Ba-Sr-Pd compound Ba6Sr2Pd [Fm-3m, #225] / HSE06 / calculated VBM–CBM gap 0.0 eV
FePb2C6N6 [P-3, #147], 2D form, 2 ML / HISS / calculated lowest direct band-gap energy E_dir 5.059 eV
CdZnO2 [Cm], In substituting for Cd (site 4 of 4), 1 in 8 / GGA-PBEsol / substitutional energy -0.9 eV
beta-arsenic telluride [R-3m, #166], Te-site Pt (3-fold site), 1-in-21 replacement / HSE06 / calculated width of the largest electronic gap close to EF 0.418 eV / calculated highest occupied to lowest unoccupied eigenvalue gap 0.418 eV; vs lab value: undoped As2Te3 (amorphous): optical gap 0.87 eV
platinum palladium germanide (Pt2PdGe) [Fmmm, #69], Pt-site Fe (13-fold site), 1-in-16 replacement / r²SCAN / substitutional energy 0.5 eV
potassium gold germanide (K4Au7Ge2) [R-3m, #166], Ge-site Ga, 1-in-4 replacement / N12 (remark: doubtful: it includes the strain energy of another functional's geometry) / substitutional energy 0.1 eV
Sc4GeTe4 [C2/m, #12], Te-site Bi (4-fold site), 1-in-24 replacement / r²SCAN / unit-cell edge length a 13.71 Å / b lattice parameter 4.074 Å / cell length c 10.08 Å / average nearest-neighbor distance at the 4-coordinate dopant site 2.944 Å / volumetric strain based on volume per atom 0.026 %
Cr-Co compound CrCo4 [I4/m, #87] / PBEsol+DMFT / largest persistent d-electron local moment in the paramagnet 0.401 μB / maximum equal-time d-shell moment 2.093 μB / m*/m_band 1.688
Hf3S4Se2 [P31m, #157], 2D form, 3 ML / HSEsol / calculated VBM–CBM gap 1.5 eV
silver gallium tin selenide (Ag2GaSnSe4) [I-4, #82], Ag-site Mn (site 1 of 2), 1-in-10 replacement / HSE06 / substitutional energy -1.5 eV
cesium tin oxide (Cs2Sn2O3) [R-3m, #166], neutral Sn monovacancy, 28-atom host supercell / GGA-PBEsol / calculated width of the largest electronic gap close to EF 1.616 eV / calculated highest occupied to lowest unoccupied eigenvalue gap 0.000 eV
radium molybdenum fluoride (RaMoF6) [R-3m, #166] / r²SCAN / maximum spin magnetic moment on a single atom 1.292 μB
Ti-Pt-Cu compound Ti2Pt3Cu3 [R32, #155], (10-10) face, 10.1 Å thick film / GGA-PBEsol / surface energy per unit area 2.1 J/m2
LuTeH(11-20) [P-6m2, #187], 3.9 Å thick film / HSE06 / vertical distance between the film's topmost and bottommost nuclei 2.968 Å / min. internuclear distance 2.082 Å
Ti2AlSn [P4/mmm] / HSE12s / DOS near EF (about ±0.4 eV) 0.480 states/eV per atom
iron silicide (Fe7Si) [I4/mmm, #139], (100) face, 9.8 Å thick film / HISS / calculated VBM–CBM gap 0.0 eV